Calculated properties

Compound  Symmetry  Case  Method  Remark  Result
Hf3AlN  Cmcm, #63  Co as a dilute alloying solute  r2SCAN  it replaces Al  heat of solution at saturation 0.63 eV; change of volume -4.1 Å³ per solute atom; solute moment 1.4 μB
monoclinic ZrO2  P21/c  Cl on O's site next to F on O's site  r2SCAN  -  binding energy (positive if they attract) (Cl_O(+1) + F_O(+1) → Cl_O–F_O(+2)) 0.04 eV; binding energy (positive if they attract) (Cl_O(0) + F_O(+1) → Cl_O–F_O(+1)) 0.18 eV
YZnAsO(1 0 1) slab  P4/nmm, #129  outermost layer Y, subsurface ZnO, from the bulk band edges  r2SCAN  -  electron affinity 1.5 eV
YIrAl  Pnma, #62  neutral Y vacancy, in the yttrium-rich limit  r2SCAN  -  defect formation energy 3.8 eV
HoTl3  Pm-3m  (110) surface, ending in HoTl over 2 Tl  r2SCAN  -  work function 3.5 eV
La2Te4O11  C2/c, #15  La vacancy (V_{La}) diffusion, ion charge: 3, path: the easiest  r²SCAN on a learned potential's paths  -  migration barrier 1.87 eV
NdNi4Si(0 1 0) slab  Cmmm, #65  outermost layer NdSi, subsurface Ni  r2SCAN  -  work function 3.0 eV
Ti5Si  R32, #155  P as a dilute alloying solute  r2SCAN  it replaces Si; with a chemical potential of -2.14 eV for the replaced atom  heat of solution from its element -2.67 eV
Zr8ON2  C2/m, #12  -  r2SCAN  -  energy of formation -1.3 eV per atom
MnInF3(0 0 1) slab  P-1, #2  outermost layer In, subsurface F, from the bulk band edges  HSE06  -  ionization potential 4.7 eV
Bi(HSeO3)(SeO3)  Cc, #9  Zr atom occupying a Bi lattice site, defect formation energy minimized over growth conditions  r²SCAN+rVV10 with HSE06 band edges  -  formation energy with Fermi level in mid gap 1.42 eV
Ca2Bi2Se5  P-3m1, #164  Se on the Bi site  HSE06  further charges may be stable  transition level above valence band (+1/-1) 0.66 eV; transition level below conduction band (+1/-1) 0.78 eV
Cu2In2Te3S  C2, #5  neutral S vacancy, in the sulfur-rich limit  r²SCAN+rVV10  -  unrelaxed formation energy 3.60 eV; change of net moment 0.0 μB
K2NiF4-type strontium orthotitanate  -  Ti vacancy  r²SCAN with HSE06 band edges  -  transition level above valence band (-3/-4) 1.99 eV; transition level below conduction band (-3/-4) 1.53 eV
kesterite Ag2ZnSnTe4  -  Sn vacancy, defect formation energy minimized over growth conditions  r²SCAN+rVV10 with HSE06 band edges  further charges may be stable  formation energy with Fermi level at valence band top (charge +2) 1.70 eV; formation energy with Fermi level at valence band top (charge +1) 1.94 eV; formation energy with Fermi level at valence band top (charge 0) 2.00 eV; formation energy with Fermi level at valence band top (charge -1) 2.59 eV; formation energy with Fermi level at valence band top (charge -2) 3.33 eV; formation energy with Fermi level at valence band top (charge -3) 4.15 eV
Y3ZrO6(21-34) slab  R-3, #148  outermost layer Y, subsurface YO2, Y and Zr2O8  r2SCAN  -  tensile surface stress averaged over directions 0.9 N/m
4H-silicon carbide  -  B-B pair (B_{C}–B_{Si})  HSE06  -  binding energy (positive if they attract) (Fermi level at the valence band's top) 1.67 eV; binding energy (positive if they attract) (Fermi level at mid-gap) -0.34 eV; binding energy (positive if they attract) (Fermi level at the conduction band's bottom) -0.51 eV; binding energy (positive if they attract) (between neutral defects) 1.76 eV
K2GeAs2  Ibam, #72  K vacancy  r²SCAN+rVV10 with HSE06 band edges  further charges may be stable  transition level above valence band (0/-1) 0.27 eV; transition level below conduction band (0/-1) 1.30 eV
monoclinic GaAlO3  C2/m, #12  Al vacancy, defect formation energy minimized over growth conditions  r²SCAN with HSE06 band edges  -  formation energy with Fermi level at valence band top (charge +1) 5.70 eV; formation energy with Fermi level at valence band top (charge -2) 9.54 eV; formation energy with Fermi level at valence band top (charge -3) 12.31 eV
LaRh3Si2  Imma, #74  neutral Rh vacancy, Wyckoff position 4c at (0.25, 0.25, 0.25), Rh-rich limit  r2SCAN  -  unrelaxed formation energy 2.57 eV; change of net moment 0.0 μB
scheelite-type potassium perrhenate(1 0 1) slab  -  outermost layer K, subsurface O, from the bulk band edges  r2SCAN  -  ionization potential 7.0 eV
Heusler Pd2HfSn(1 1 0) slab  -  outermost layer Pd2HfSn, subsurface Pd2HfSn  r2SCAN  -  surface energy 1.4 J/m²
Td-niobium iridium tetratelluride  -  -  r²SCAN+rVV10  -  states at Fermi level with spin-orbit coupling 0.18 per eV per atom
Ag2Sc2HfS6  P-31m, #162  S vacancy  r²SCAN with HSE06 band edges  further charges may be stable; The perfect crystal gains by a distortion that a defect or a carrier set off in another calculation, so it is probably unstable at 0 K, and these numbers are for the undistorted form  zero phonon line (hole capture at charge +1) 1.35 eV; relaxation energy (hole capture at charge +1) 1.40 eV